Within r2SCAN + a Boltzmann-Landauer line model, a polycrystalline C11b WSi2 interconnect line with no liner (trench twice as deep as wide, 295 K, diffuse walls, grains as long as the conductor is wide) (remark: not checked against measurements; some of the line model's inputs missed their lab checks) is found to have a resistivity from phonon scattering of 11.1 μΩ cm, a resistivity added by wall scattering (10 nm wide trench) of 39.1 μΩ cm and a resistivity added by wall scattering (20 nm wide trench) of 19.5 μΩ cm.

Within r2SCAN + a Boltzmann-Landauer line model, a polycrystalline bcc Mo interconnect line with no liner (aspect ratio 2, 295 K, diffuse walls, grain length = line width) (remark: not checked against measurements; some of the line model's inputs missed their lab checks) is found to have a resistivity from phonon scattering of 5.29 μΩ cm, a resistivity added by wall scattering (10 nm wide trench) of 4.61 μΩ cm and a resistivity added by wall scattering (20 nm wide trench) of 2.26 μΩ cm.

Within r2SCAN + a Boltzmann-Landauer line model, a polycrystalline fcc Ir interconnect line with no liner (aspect ratio 2, 295 K, diffuse walls, grain length = line width) (remark: not checked against measurements; some of the line model's inputs missed their lab checks; the functionals differ widely on the bulk resistivity) is found to have a resistivity from phonon scattering of 4.66 μΩ cm, a resistivity added by wall scattering (10 nm wide trench) of 2.63 μΩ cm, a resistivity added by wall scattering (20 nm wide trench) of 1.25 μΩ cm, a resistivity added by grain-boundary scattering (10 nm wide trench) of 6.11 μΩ cm and a resistivity added by grain-boundary scattering (20 nm wide trench) of 3.05 μΩ cm.